Simulation summary

crystal, space group, theory, remark, mixing enthalpy with respect to Cmc21 InGaS₃ and Cmc21 InGaTe₃ [meV atom⁻¹]
GaInTe₂S, Cm, PBEsol+D3(BJ), doubtful: it includes the strain energy of another functional's geometry, 49.82